DFT results

GaBa2Sb2 [Cmc2_1, No. 36]; PET-MAD-S 1.6 (machine-learned potential); GH 11.81 GPa; modulus of elasticity (Hill average) 31.38 GPa; Poisson's ratio from the Hill-averaged bulk and shear moduli 0.329; polycrystalline P-wave velocity 2.989 km/s; vt (polycrystal) 1.510 km/s; ΘD (elastic) 150.3 K
In2Ce [Cmmm, No. 65]; SevenNet-l3i5 (machine-learned potential); GH 13.93 GPa; modulus of elasticity (Hill average) 37.88 GPa; Poisson's ratio from the Hill-averaged bulk and shear moduli 0.360; polycrystalline P-wave velocity 2.854 km/s; vt (polycrystal) 1.335 km/s; ΘD (elastic) 150.7 K
ordered TiNiGe0.25Si0.75 [Pm, No. 6]; PET-OMat-S (machine-learned potential); GH 83.72 GPa; modulus of elasticity (Hill average) 214.6 GPa; Poisson's ratio from the Hill-averaged bulk and shear moduli 0.281; polycrystalline P-wave velocity 6.756 km/s; vt (polycrystal) 3.727 km/s; ΘD (elastic) 520.7 K
TiMgCl6 [R-3, No. 148]; SevenNet-l3i5 (machine-learned potential); GH 16.72 GPa; modulus of elasticity (Hill average) 39.12 GPa; C11 34.89 GPa; C12 1.39 GPa; C13 15.76 GPa; C33 57.60 GPa
RhSrAs [P2_13, No. 198]; SevenNet-0 (machine-learned potential); GH 4.65 GPa; modulus of elasticity (Hill average) 13.66 GPa; C11 70.80 GPa; C12 70.10 GPa; C44 13.86 GPa; Poisson's ratio from the Hill-averaged bulk and shear moduli 0.468
gamma-molybdenum monocarbide; MACE-MPA-0 (machine-learned potential); GH 146.3 GPa; modulus of elasticity (Hill average) 387.4 GPa; C11 548.4 GPa; C12 225.7 GPa; C13 258.2 GPa; C33 758.3 GPa
Cu2Y2S [P-6m2, No. 187]; PET-OMat-S (machine-learned potential); GH 25.28 GPa; modulus of elasticity (Hill average) 68.45 GPa; C11 118.6 GPa; C12 71.12 GPa; C13 49.54 GPa; C33 125.7 GPa
Hg2SiSe4 [I-42m, No. 121], keeping the Hg2SiS4 lattice; SG4; GH 11.82 GPa; modulus of elasticity (Hill average) 32.95 GPa; C11 72.65 GPa; C12 33.78 GPa; C13 48.69 GPa
AlLu3O [Pm-3m, No. 221]; MACE-MPA-0 (machine-learned potential); GH 50.98 GPa; modulus of elasticity (Hill average) 126.9 GPa; C11 136.4 GPa; C12 56.09 GPa; C44 59.79 GPa; Poisson's ratio from the Hill-averaged bulk and shear moduli 0.245
Ta2BaAs2O11 [R-3m, No. 166]; SevenNet-l3i5 (machine-learned potential); GH 42.94 GPa; modulus of elasticity (Hill average) 107.6 GPa; C11 171.8 GPa; C12 71.48 GPa; C13 36.98 GPa; C33 81.10 GPa
BiSbSe2Te [P3m1, No. 156], keeping the InSbSe2Te lattice; rev-vdW-DF2; GH 20.95 GPa; modulus of elasticity (Hill average) 55.62 GPa; C11 84.39 GPa; C12 38.99 GPa; C13 39.53 GPa
KIBr2 [P6_3/mmc, No. 194]; PET-MAD-S 1.6+D3(BJ) (machine-learned potential) (remark: doubtful: it relaxed to a cell whose proportions differ from the given one's by over 8%); GH 1.01 GPa; modulus of elasticity (Hill average) 2.92 GPa; C11 9.04 GPa; C12 8.01 GPa; C13 12.51 GPa; C33 31.65 GPa
Sn2Ru3VNb [R3m, No. 160]; PET-OMAD-S (machine-learned potential); GH 77.76 GPa; modulus of elasticity (Hill average) 205.9 GPa; C11 296.0 GPa; C12 150.7 GPa; C13 138.6 GPa; C33 304.2 GPa
Fe9PdMn2 [P4/mmm, No. 123]; SevenNet-l3i5 (machine-learned potential); GH 60.22 GPa; modulus of elasticity (Hill average) 160.5 GPa; C11 291.3 GPa; C12 49.94 GPa; C13 145.0 GPa; C33 177.5 GPa
Pd4Ti2HfSb4 [Ama2, No. 40]; PET-OMat-S (machine-learned potential); GH 36.23 GPa; modulus of elasticity (Hill average) 97.13 GPa; Poisson's ratio from the Hill-averaged bulk and shear moduli 0.340; polycrystalline P-wave velocity 4.296 km/s; vt (polycrystal) 2.114 km/s; ΘD (elastic) 251.8 K
Pt6PdFe5 [Immm, No. 71]; SevenNet-l3i5 (machine-learned potential); GH 48.88 GPa; modulus of elasticity (Hill average) 136.0 GPa; Poisson's ratio from the Hill-averaged bulk and shear moduli 0.391; polycrystalline P-wave velocity 4.230 km/s; vt (polycrystal) 1.790 km/s; ΘD (elastic) 249.3 K